Calculated properties

HSE06 run on β-Ga2O3 in C2/m, F on O's site next to Li on Ga's site, charge +1, spin 1, on the Ga site with 4 O at a mean 1.84 Å and the O site with 3 Ga at a mean 1.91 Å, about Cs symmetry, nucleus: O with 2 Ga at 1.89 to 2.01 Å and 1 Li at 1.93 Å, with the most spin, mean of 2 alike finished: principal component of A(¹⁷O) with the smallest absolute value = 31.6 MHz, ¹⁷O principal hyperfine coupling constant (middle by magnitude) = 32.7 MHz, ¹⁷O A-tensor eigenvalue of largest magnitude = -156 MHz, core contribution to the ¹⁷O Fermi contact term = 53.5 MHz
r2SCAN run on intermetallic RhAl in Pm-3m, No. 221, La substitutional on Rh (La_Rh), chemical-potential range limited by precipitation of the pure elements or by vacancies forming spontaneously, without other compounds as competing phases (remark: not checked against measurements; may not be converged with the cell's size) finished: La impurity formation energy in the Rh-rich limit, referenced to bulk La = 6.28 eV, La impurity formation energy in the Al-rich limit, referenced to bulk La = 4.50 eV
HSE06 run on cassiterite (SnO2), Sc substitutional on Sn (Sc_Sn), charge 0, spin 1/2, about Cs symmetry, nucleus: Sn with 6 O at 2.05 to 2.07 Å, 4.84 Å from the atom with the most spin, mean of 2 alike (remark: the isotropic part lacks core polarization) finished: isotropic ¹¹⁹Sn hyperfine coupling constant A_iso = 18.4 MHz, anisotropic ¹¹⁹Sn hyperfine coupling constant b (A∥ = a + 2b) = -0.98 MHz
HSE06 run on quartz (SiO2) in P3_221, No. 154, N-B pair (N_O–B_Si), lowest-energy configuration for each charge state (remark: the spin is unsure; the supercell may bias an open shell's anisotropy; its two charges lie on unlike sites or axes; not checked against measurements) finished: CTL (+1/0) referenced to the valence band edge, cell volume changed hydrostatically by -1.5% = 2.396 eV, CTL (+1/0) referenced to the valence band edge, cell volume changed hydrostatically by +1.5% = 2.249 eV, (+1/0) charge transition level above the VBM at -2% biaxial strain in the (001) plane = 2.671 eV, (+1/0) charge transition level above the VBM at +2% biaxial strain in the (001) plane = 1.905 eV, (+1/0) charge transition level above the VBM at -1% strain under uniaxial stress along [100], most favorable defect orientation = 2.504 eV, (+1/0) charge transition level above the VBM at +1% strain under uniaxial stress along [100], most favorable defect orientation = 2.276 eV
r2SCAN+rVV10 run on InMe3 adsorbed on bare monoclinic ZrO2(001), coverage 0.93 per nm², intact (remark: the surface is metastable, as it has a lower form) finished: net Bader charge of the adsorbate = 0.05 e, vacuum level shift upon adsorption = -0.44 eV
DD-PBE0 on HSE06 geometries run on anatase TiO2 in I41/amd, Mg on Ti's site next to N on O's site, charge 0, spin 1/2, about Cs symmetry, nucleus: Ti with 5 O at 1.77 to 2.06 Å and 1 N at 2.02 Å, 2.02 Å from the atom with the most spin (remark: the sign means little, as η is near 1) finished: ⁴⁷Ti quadrupolar coupling constant = 37.9 MHz
PBEsol run on columnar-ordered Y-substituted wurtzite AlN (Y on 16.7% of cation sites, filled columns parallel to the c axis), stress: 0, cell: Al40Y8N48, polarization switching: homogeneous, path: via layered hexagonal finished: spontaneous polarization Ps (half the switched charge along c) = 117.5 μC/cm²
r2SCAN run on amorphous indium gallium oxide with an atomic In:Ga ratio of 1:1, 11 O atoms (those within 4 Å of the defect) at an O vacancy (charge 0; the missing O was bonded to 1 In and 2 Ga; nearest metals Ga at 1.5 Å, Ga at 1.7 Å, In at 2.3 Å, In at 3.5 Å and In at 3.6 Å) (remark: not checked against measurements; a learned potential made the glass) finished: site-averaged initial-state O 1s CLBE shift relative to the same sites without the defect = -0.03 eV
PBEsol run on bare iridium (111) substrate, band of the symmetric Mo-F stretch of F bonded to Ir and Mo (mixed with the Ir-Mo stretch of Mo bonded to five F and Ir; skeletal bend at Mo bonded to five F and Ir; the lower in wavenumber of 2 such; one mode per cell) at the reacting site after the step MoF6 → MoF5* + F*, 1.0 nm² per periodic cell (remark: the product may have lower forms) finished: mean length of the bonds involved in the stretch = 2.131 Å
optB88-vdW//rev-vdW-DF2 run on reaction Co(acac)3(g) + 4 SiH3Cl(g) → CoSi2(s) + 3 CH3CCH(g) + 2 SiCl2(g) + 6 CO(g) + 21/2 H2(g), acac: acetylacetonate (remark: this method missed its lab check, putting depositions too far uphill) finished: electronic energy change of the reaction, ΔE = 15.96 eV, reaction free energy at 200 °C with each gas at 1 bar = 2.69 eV, reaction free energy at 300 °C with each gas at 1 bar = 0.33 eV, reaction free energy at 400 °C with each gas at 1 bar = -2.03 eV
r2SCAN+rVV10 on rescaled r2SCAN geometries run on TiSi2 in Fddd, I trapped at a vacancy of Si, I next to 5 Ti and 9 Si (remark: not checked against measurements; the small cell strains the interstitial, raising its energy) finished: ZPE-uncorrected E_bind(I_i–vacancy) with attraction taken as positive = 4.81 eV, trapping energy of interstitial iodine at the vacancy (positive if trapping is favourable, including r2SCAN zero-point energy) = 4.81 eV
HSE06 on r2SCAN+rVV10 geometries run on wurtzite Al0.67Sc0.33N containing 16.7 at.% yttrium relative to total cations, (0001) epitaxial film, biaxial strain of -1%, alloy modelled by one Al24Sc16Y8N48 SQS, spatially uniform P reversal passing through hexagonal BN-like layers finished: calculated band gap (at the transition state) = 2.06 eV
HSE06 run on ferroelectric orthorhombic HfO2, Ta-La pair (Ta_Hf–La_Hf), charge -3, spin 1/2, about C1 symmetry, nucleus: O with 1 Ta at 2.05 Å, 2 Hf at 2.07 Å and 1 La at 2.57 Å, 2.05 Å from the atom with the most spin (remark: the electron may be partly the host's own) finished: isotropic hyperfine parameter a for ¹⁷O = 0.94 MHz, anisotropic part b of the ¹⁷O hyperfine interaction (A∥ = a_iso + 2b) = -4.58 MHz, net spin within the atom's Voronoi cell = 0.048 electrons, p-orbital spin population in the atom's PAW sphere = 0.009 electrons
r2SCAN run on Si, vacancy-Ga pair (V_Si–Ga_Si), lowest-energy configuration for each charge state (remark: the spin is unsure) finished: lowest principal value of the force dipole tensor at defect charge q = -1, Fermi level at the top of the valence band (positive when it dilates the crystal) = -8.8 eV, intermediate principal value of the elastic dipole tensor (positive = expansive) for charge state -1, Fermi level at the VBM = -2.8 eV, most positive principal value of the elastic dipole tensor for charge state -1, Fermi level pinned at the VBM (positive for an expansive defect) = -2.8 eV
HSE06 run on beta-Si3N4 in P6_3/m, No. 176, H-Si pair (H_i–Si_N), N site, CN = 3 (Si), d_avg = 1.74 Å, M = 1 μB (q = -1), 0 μB (q = -2), metastable at q = -2 (remark: one charge is never the lowest (negative U); the pair isn't bound at some charges; such energies were too low in their lab check) finished: vertical photoluminescence energy for electron capture at charge -1 = 0.32 eV, vertical optical ionization energy, electron to the conduction band, initial charge state -2 = 2.50 eV, vertical PL energy, valence band hole captured by the defect at q = -2 = 3.27 eV, vertical excitation energy from the VBM to the defect level, initial charge state -1 = 5.45 eV
PBEsol run on OH-terminated amorphous InGaZnO4 (6.9 OH nm⁻²), band of the rock of CH3 bonded to C (mixed with the rock of CH2 bonded to C and N; the higher in wavenumber of 2 such; one mode per cell) at the reacting site before the step O-H* + O-SiH2(NEt2)* → (O)2SiH2* + HNEt2 (earlier: SiH2(NEt2)2 binds at O-H and loses NEt2 as HNEt2), 1.2 nm² per periodic cell (remark: not checked against measurements; one small patch, and a learned potential made the glass) finished: IIR per cell (E ⊥ surface) = 1.1 km/mol
LAK on r2SCAN geometries run on amorphous indium gallium oxide with an atomic In:Ga ratio of 1:5, Ga atom (bonded to 4 O at 1.81 to 1.88 Å) (the higher in coupling of 2 such), defect-free, melt-quenched sample 8 (remark: such values missed their lab check; a learned potential made the glass) finished: C_Q(⁷¹Ga) = 17.3 MHz
r2SCAN+rVV10 run on iodine adatom on a free-standing trigonal-prismatic (2H) MoSe2 monolayer (remark: not checked against measurements) finished: energy of formation when neutral, from solid iodine = 0.77 eV
r2SCAN run on TiAl in P4/mmm, Ar trapped at a vacancy of Al, Ar next to 4 Ti and 4 Al (remark: run without spin, though r2SCAN would give the crystal moments) finished: Ar LVM energy (lowest of 3 modes, fixed host) = 23 meV, intermediate ħω of the three localized Ar modes in a rigid host lattice = 23 meV, highest vibrational mode energy ħω of Ar (host atoms fixed) = 23 meV
RPBE on r2SCAN+rVV10 geometries run on zero-bias MIM junction of FE Hf0.5Zr0.5O2(001) (Pca2_1) with Mo(110) on both sides, t = 8 cation layers, cation-ordered, Mo (bcc) strained to lattice-match the film, abrupt monodomain model, P = 0 for cubic fluorite, 1/2 excess O per outermost cation site at the upper interface (remark: not checked against measurements; such voltages were far off in lab checks, mostly with the wrong sign) finished: built-in bias from the top-minus-bottom electron barrier difference at zero electric displacement = -0.06 V
LAK on r2SCAN geometries run on amorphous indium zinc oxide with an atomic In:Zn ratio of 1:2, O atom (bonded to 3 In and 1 Zn at 2.12 to 2.28 Å), defect-free, melt-quenched sample 6 (remark: such values missed their lab check; a learned potential made the glass) finished: C_Q (e²qQ/h) of ¹⁷O = -2.64 MHz
ωB97M-V/SMD//B3LYP-D4 with no outer waters run on aqueous conversion of [CuF(H2O)5]²⁺ (octahedral, triplet) to [CuF(H2O)5]²⁺ (octahedral, singlet) (remark: not checked against measurements) finished: standard Gibbs energy change (ΔG°, 25 °C) = 69.7 kJ/mol
r2SCAN+rVV10//rev-vdW-DF2 run on *CH3C(CH2)CH3 → *CH3C(CH)CH3 + *H on the Al/Ru-terminated RuAl(110) facet (remark: the same calculation in rev-vdW-DF2 missed its lab check; the slab's lower magnetic state isn't used) finished: activation barrier relative to the adsorbed reactant = 0.30 eV, ETS − E(gas-phase reactant) = -1.16 eV
r2SCAN run on As substituting for Si at the coincidence interface of tetragonal MoSi2(110) with N-terminated WC-type TaN(0001), interfacial solute density of one atom per 0.71 nm², 4:9 surface cells in coincidence at 0.1°, TaN side strained by 2.8% and 2.5% (remark: not checked against measurements; an idealized interface, with no sites tried inside the TaN; the host has moments that may be an artifact; the fracture surfaces are metastable) finished: free-surface segregation energy from a substitutional site in bulk MoSi2 (negative if bound), solute on the MoSi2 fracture surface = -2.14 eV